NbRuCo₄ (F4̄3m), biaxial ε∥ = +0.75%, (111) plane by rSCAN => density of electronic states g(E) within roughly 0.2 eV on either side of the Fermi level 0.787 states/eV per atom, degree of spin polarisation around EF -36.55 %, maximum site-projected spin moment 1.843 μB
Sc₄Bi₃S (Cmmm) by r2SCAN+D3(BJ) => volume per atom 24.2 Å³ per atom
RhNi₃Ag₂ (Amm2) by r2SCAN meta-GGA => volume per atom 13.4 Å³ per atom
C₁₂Cl₈N₄S₂ (C2/m) by r2SCAN+D3(BJ) => d_avg (S site to first-shell neighbours) 1.638 Å
Pd₇Pb (Fm3̄m), P = 2 GPa by GGA-PBEsol => volume per atom 15.3 Å³ per atom
B19 TiPt, uniaxially strained by +3% along [010] by SG4 => optical reflectivity at a wavelength of 589 nm 49.21 %, n(589 nm) 3.362, extinction coefficient κ (λ = 589 nm) 2.729, n(193 nm) 1.454, extinction coefficient κ (λ = 193 nm) 2.500
IrSn₂ (Fm3̄m) by rSCAN => density of electronic states g(E) within roughly 0.2 eV on either side of the Fermi level 0.418 states/eV per atom, average Fermi velocity 7.978 10⁵ m/s
21H-SiC (P3m1), biaxial ε∥ = -2%, (0001) plane by HSE06 hybrid DFT => calculated lowest direct band-gap energy E_dir 3.690 eV, energy relative to the unstrained structure 16.91 meV/atom, average in-plane stress (σxx + σyy)/2 (tensile > 0) -13.68 GPa [expt.: unstrained SiC (3C, F-43m): smallest direct gap 6.0 eV (298 K)]
InAl₃N₃Sb (P3m1) by RPA@r2SCAN (remark: doubtful: it includes the strain energy of another functional's geometry) => heat of formation -1.02 eV per atom
Na₂H₄ScO₄Cl (P4/nmm) by GGA-PBEsol => GH 12.63 GPa, E_VRH 33.30 GPa, stiffness matrix element C11 41.33 GPa, stiffness matrix element C12 25.94 GPa, stiffness matrix element C13 25.63 GPa
Mo₃CrAl₂C₂ (P3m1) by WC => density of electronic states g(E) within roughly 0.2 eV on either side of the Fermi level 0.663 states/eV per atom
CoCu₄Al₂ (I4mm) by EAM (force field) => lowest optical-branch frequency at the BZ center (negative for an imaginary mode) 72.73 cm-1